{"compound": "SiFCH3(ads) → CH3(ads) + SiF(ads) on NbSi2(10-12) with Si termination", "method": "RPBE//rev-vdW-DF2", "activation energy from the adsorbed reactant [eV]": 1.11}
{"compound": "cyclo[CH2CHCHCHCHCHCHCH]* → cyclo[CCH2CHCHCHCHCHCH]* + H* on Si-terminated PtSi(011) (b < a < c)", "method": "r2SCAN+rVV10//rev-vdW-DF2", "remark": "the same calculation in rev-vdW-DF2 missed its lab check", "activation energy from the adsorbed reactant [eV]": 1.17}
{"compound": "reaction dmap* → CH3N(CH3)CH2C(CH3)O* + H* on Ni/Si-terminated NiSi(111)", "system": "dmap: 1-dimethylamino-2-propoxide", "method": "r2SCAN+rVV10//rev-vdW-DF2", "remark": "the same calculation in rev-vdW-DF2 missed its lab check", "activation energy from the adsorbed reactant [eV]": 1.34}
{"compound": "elementary step Mo(OH)* → MoO* + H* on Si-terminated MoSi2(10-11) (hexagonal phase)", "method": "rev-vdW-DF2", "remark": "this method missed its lab check", "activation energy from the adsorbed reactant [eV]": 0.90}
{"compound": "CHCHCHCHCHC(ads) → CHCHCHC(ads) + C2H2(ads) on γ-TiAl(110) with Al termination", "method": "rev-vdW-DF2", "remark": "this method missed its lab check", "activation energy from the adsorbed reactant [eV]": 0.95}
{"compound": "the reaction SiHOH* → SiOH* + H* on Ru/Si-terminated CsCl-type RuSi(110)", "method": "RPBE//rev-vdW-DF2", "activation energy from the adsorbed reactant [eV]": 0.62}
{"compound": "the reaction Ru(cod)(CO)* → Ru(CO)* + cod* on Ru(0001)", "system": "cod: 1,5-cyclooctadiene", "method": "RPBE//rev-vdW-DF2", "remark": "the barrier may be too low, as DFT didn't follow the whole path; DFT didn't follow the whole path", "activation energy from the adsorbed reactant [eV]": 2.04}
{"compound": "Ti(CH3)Cl* → TiCl* + CH3* on N/Ti-terminated TiN(100)", "method": "optB88-vdW//rev-vdW-DF2", "remark": "the same calculation in rev-vdW-DF2 missed its lab check", "activation energy from the adsorbed reactant [eV]": 1.59}
{"compound": "elementary step SiH3OH* + * → SiH3* + OH* on Mo(111)", "method": "r2SCAN+rVV10//rev-vdW-DF2", "remark": "the same calculation in rev-vdW-DF2 missed its lab check; it probably has a faster way to split; only an estimate, as no saddle converged", "activation energy from the adsorbed reactant [eV]": 0.22, "TS energy vs. gas-phase reactant [eV]": -1.86}
{"compound": "formation of TaBr* and an adsorbed nitrogen atom from TaNBr* on nitrogen-terminated ε-TaN(10-11)", "method": "optB88-vdW//rev-vdW-DF2", "remark": "the same calculation in rev-vdW-DF2 missed its lab check; the saddle has no imaginary mode on a rigid slab", "activation energy from the adsorbed reactant [eV]": 1.33}
{"compound": "reaction Ti(CH3CH(CH3)O)(CH3C(CH3)O)* → Ti(CH3CH(CH3)O)* + CH3C(CH3)O* on Al-terminated Al3Ti(110)", "method": "rev-vdW-DF2", "remark": "this method missed its lab check; the program warned about an electronic state; the saddle has no imaginary mode on a rigid slab", "activation energy from the adsorbed reactant [eV]": 1.35}
{"compound": "Al–F bond cleavage in Al(N(CH3)2)2F* to give Al(N(CH3)2)2* and F* on the Al-terminated (110) surface of Al3Ta", "method": "rev-vdW-DF2", "remark": "this method missed its lab check", "activation energy from the adsorbed reactant [eV]": 0.79, "TS energy vs. gas-phase reactant [eV]": -2.31}
{"compound": "*SiClOCH(CH3)2 → *SiOCH(CH3)2 + *Cl on C54-TiSi2(111) (Si-terminated)", "method": "RPBE//rev-vdW-DF2", "activation energy from the adsorbed reactant [eV]": 0.79}
{"compound": "reaction Sc(cyclo[CCHCHCHCH])* → Sc* + cyclo[CCHCHCHCH]* on Al/Sc-terminated Al3Sc(111) precovered with 13.8 Al per nm²", "system": "1.16 nm² cell", "method": "RPBE//rev-vdW-DF2", "remark": "the surface itself rearranges; DFT didn't follow the whole path", "activation energy from the adsorbed reactant [eV]": 2.70}
{"compound": "elementary step CH2COH* + * → CHCOH* + H* on Rh(111)", "method": "r2SCAN+rVV10//rev-vdW-DF2", "remark": "the same calculation in rev-vdW-DF2 missed its lab check; the slab's lower magnetic state isn't used", "activation energy from the adsorbed reactant [eV]": 0.18}
{"compound": "reaction Ni(dmap)2* → Ni(dmap)* + dmap* on Al/Ni-terminated NiAl(110)", "system": "dmap: 1-dimethylamino-2-propoxide", "method": "rev-vdW-DF2", "remark": "this method missed its lab check; the barrier may be far too high, as the path may not begin at the reactant's lowest pose; DFT didn't follow the whole path", "activation energy from the adsorbed reactant [eV]": 0.73, "TS energy vs. gas-phase reactant [eV]": -1.29}
{"compound": "surface reaction SiCl2I* → SiClI* + Cl* on the Si-terminated IrSi(011) surface (axes b < a < c)", "method": "rev-vdW-DF2", "remark": "this method missed its lab check", "activation energy from the adsorbed reactant [eV]": 0.06}
{"compound": "reaction Mo(NH2)Cp2* → Mo(NH2)(Cp)* + (Cp)* on Mo/N-terminated β-Mo2N(001)", "method": "rev-vdW-DF2", "remark": "this method missed its lab check", "activation energy from the adsorbed reactant [eV]": 0.73}
{"compound": "elementary step CF3C(O)2CHC(CF3)O* + * → CHC(CF3)O* + CF3C(O)O* on Cu(111)", "method": "RPBE//rev-vdW-DF2", "activation energy from the adsorbed reactant [eV]": 0.64}
{"compound": "the reaction Si3H8* → SiH3SiH2* + SiH3* on Si-terminated TiSi(210) (axes b < c < a)", "method": "rev-vdW-DF2", "remark": "this method missed its lab check; an adsorbate has partly split; it probably has a faster way to split", "activation energy from the adsorbed reactant [eV]": 0.19}
{"compound": "the reaction CH3C(CH3)N* → CH3C(CH2)N* + H* on Si-terminated Mo3Si(110)", "method": "rev-vdW-DF2", "remark": "this method missed its lab check", "activation energy from the adsorbed reactant [eV]": 1.00}
{"compound": "SiN(CH3)2* -> N(CH3)2* + Si* on NiSi2(111) with Si termination", "method": "optB88-vdW//rev-vdW-DF2", "remark": "the same calculation in rev-vdW-DF2 missed its lab check", "activation energy from the adsorbed reactant [eV]": 0.57}
{"compound": "the reaction N2H4* → 2 NH2* on Ni(111)", "method": "rev-vdW-DF2", "remark": "this method missed its lab check", "activation energy from the adsorbed reactant [eV]": 0.54, "TS energy vs. gas-phase reactant [eV]": -0.75}
{"compound": "HCl* dissociation to Cl* and H* on the Al/Rh-terminated RhAl(110) surface", "method": "rev-vdW-DF2", "remark": "this method missed its lab check", "activation energy from the adsorbed reactant [eV]": 0.06, "TS energy vs. gas-phase reactant [eV]": -0.19}
{"compound": "reaction Zr(Cp)* → Zr* + (Cp)* on Si-terminated ZrSi2(021) (axes c < a < b)", "method": "RPBE//rev-vdW-DF2", "remark": "the saddle has no imaginary mode on a rigid slab; the surface itself rearranges; DFT didn't follow the whole path", "activation energy from the adsorbed reactant [eV]": 3.29}
{"compound": "splitting of branched (star) C4* into C* and CCC* on CoSi2(111) terminated by Si atoms", "system": "star-C4: three bare carbon atoms around a fourth", "method": "optB88-vdW//rev-vdW-DF2", "remark": "the same calculation in rev-vdW-DF2 missed its lab check; the surface itself rearranges", "activation energy from the adsorbed reactant [eV]": 1.21}
{"compound": "H atom transfer from adsorbed CH3CH2CH2 to the Al-terminated θ-CuAl2(001) surface, leaving CH3CHCH2*", "method": "RPBE//rev-vdW-DF2", "activation energy from the adsorbed reactant [eV]": 1.20}
{"compound": "the reaction WO2I2* → WO2I* + I* on Si-terminated tetragonal WSi2(112)", "method": "optB88-vdW//rev-vdW-DF2", "remark": "the same calculation in rev-vdW-DF2 missed its lab check; the surface itself rearranges; the saddle is mainly another motion than the bond's breaking", "activation energy from the adsorbed reactant [eV]": 0.27}
{"compound": "reaction Ir(acac)(CO)2* → Ir(CH3C(O)CC(CH3)O)(CO)2* + H* on Ir(111) precovered with 5.6 CO per nm²", "system": "1.61 nm² cell, acac: acetylacetonate", "method": "rev-vdW-DF2", "remark": "this method missed its lab check on clean surfaces' barriers", "activation energy from the adsorbed reactant [eV]": 1.14, "activation energy of the reverse reaction from the separately adsorbed products [eV]": 1.50, "TS energy vs. gas-phase reactant [eV]": -0.96}
{"compound": "the reaction CHOH* → COH* + H* on Si/Ti-terminated Ti5Si3(0001)", "method": "rev-vdW-DF2", "remark": "this method missed its lab check; the program warned about an electronic state; the saddle is mainly another motion than the bond's breaking", "activation energy from the adsorbed reactant [eV]": 0.85}
{"compound": "cyclo[CCHCHCHCH]* -> CHCHCHCHC* on Al/Ir-terminated IrAl(110)", "method": "optB88-vdW//rev-vdW-DF2", "remark": "the same calculation in rev-vdW-DF2 missed its lab check", "activation energy from the adsorbed reactant [eV]": 0.88}
{"compound": "SiCl(a) → Cl(a) + Si(a) on the TaSi2(10-12) surface terminated by Si", "method": "optB88-vdW//rev-vdW-DF2", "remark": "the same calculation in rev-vdW-DF2 missed its lab check; DFT didn't follow the whole path", "activation energy from the adsorbed reactant [eV]": 0.70}